Computed values

At the HSE06 level, CaZn2AlSi in I-4m2 (remark: doubtful: it includes the strain energy of another functional's geometry) shows a formation energy of -0.2 eV/atom.